Calculated properties

[PET-OMAD-S (machine-learned potential)] In2AsSb (P3m1): atomic volume = 31.4 Å3/atom